BiAsTe3 (P21/m) by HSE06 + SOC -> intrinsic σ/τ at 300 K 0.0019 ×10¹⁸ per Ω m s, intrinsic σ/τ at 600 K 0.26 ×10¹⁸ per Ω m s, intrinsic σ/τ at 900 K 1.6 ×10¹⁸ per Ω m s
triclinic Cu$_2$InAlSe$_2$S$_2$ (P1, #1) by r2SCAN + SOC (remark: The undoped crystal's own electrons and holes change the coefficient by 10 μV/K or more up to 10¹⁸ per cm³ at 900 K, and the second set's often at heavier doping and lower temperature too. Those values hang on the gap, and on giving electrons and holes the same relaxation time. r2SCAN usually makes a gap too narrow. HSE06 gives these bands a gap of 1.71 eV) -> intrinsic σ/τ at 600 K 0.00081 ×10¹⁸ per Ω m s, intrinsic σ/τ at 900 K 0.030 ×10¹⁸ per Ω m s
orthorhombic BaTeS$_2$ (Imm2, #44) by HSE06 + SOC -> intrinsic σ/τ at 900 K 0.00022 ×10¹⁸ per Ω m s
Zr$_2$InC MAX phase by HSE06 + SOC -> intrinsic σ/τ at 300 K 320 ×10¹⁸ per Ω m s, intrinsic σ/τ at 600 K 320 ×10¹⁸ per Ω m s, intrinsic σ/τ at 900 K 320 ×10¹⁸ per Ω m s